1. a-InGaZnO4 at a low density of 4.75 g/cm³, O atom (bonded to 2 In and 2 Zn; 3.68 Å from the defect) at an O vacancy holding one H (charge +1; as H on metal; the missing O was bonded to 2 In, 1 Ga and 1 Zn; nearest metals Zn at 2.1 Å, Ga at 2.2 Å, In at 2.6 Å, In at 2.7 Å and Ga at 3.3 Å): LAK on r²SCAN geometries (remark: such values missed their lab check; a learned potential made the glass) ¹⁷O C_Q 2.23 MHz